Simulation summary

At the RPBE ΔSCF on r²SCAN+rVV10 geometries level, a surface Ag atom (bonded to 9 Ag, and to Ti of the adsorbate; 0.1 Å below the adsorbate-free surface's top heavy atom) beside the adsorbed product of the step TiCl4 → TiCl3* + Cl* on adsorbate-free Ag(111) (θ = 0.87 nm⁻²) (remark: its lab check passed, but had no case like this; the product may have lower forms) shows an Ag 3d5/2 binding energy (referenced to the Fermi level, calibrated to one measured line) of 368.40 eV and a silver 3d5/2 core-electron binding energy shift (ΔCEBE) from the same level in the substrate of 0.09 eV.